r²SCAN-D4//ωB97X-D3(BJ) predicts that the gas-phase ion-pair formation e⁻ + Ta(NtBu)F → Ta(NtBu)⁺ + F⁻ + e⁻ (remark: not checked against measurements; a ground state's spin is unsure) has a thermodynamic threshold energy at 0 K of 9.75 eV.